| compound | symmetry | functional | result |
|---|---|---|---|
| Y3Rh9Sn3Ge2 | P-62m | r²SCAN | interband ε2 (0.5 eV) 54; interband ε2 (0.75 eV) 43; interband ε2 (1 eV) 43; interband ε2 (1.25 eV) 37; interband ε2 (1.5 eV) 27; interband ε2 (2 eV) 20 |
| NbRh$_{4}$Sc$_{3}$ | P4/mmm | r²SCAN | interband ε2 (3 eV) 10; interband ε2 (5 eV) 14 |